[MACE-MPA-0 (machine-learned potential)] MnN in I4/m, (100) facet, 11.1 Å thick film: surface energy γ = 0.69 J/m2